Computed values

| Crystal | Space group | Case | Theory | Remark | Result |
|---|---|---|---|---|---|
| bond scission in SiCl<sub>4</sub>* yielding SiCl<sub>3</sub>* + Cl* on TiSi<sub>2</sub>(111) (Strukturbericht C54, Si-terminated, 8.8 preadsorbed Si* per nm²) | - | supercell area of 1.36 nm² | harmonic transition-state theory on RPBE//rev-vdW-DF2 | DFT didn't follow the whole path; the reactant is unbound in this method, so this means little | log10 of the forward rate constant in s⁻¹ (200 °C) 1.6; log10 of the forward rate constant in s⁻¹ (300 °C) 3.4; log10 of the forward rate constant in s⁻¹ (400 °C) 4.7 |
| monoclinic ZrO2 | P21/c | interstitial N, charge +2, spin 1/2, about C1 symmetry, nucleus: Zr with 7 O at 2.04 to 2.46 Å, 3.3 Å from the atom with the most spin | PBEsol on HSE06 geometries | the isotropic part is numerically unsure by about 3 MHz; the isotropic part lacks core polarization | isotropic ⁹¹Zr hyperfine coupling a -8.95 MHz |